Simulation summary

rhombohedral FeBr3 (R-3); r²SCAN (remark: not the ground state); magnetic moment per atom: 1.25 Bohr magnetons per atom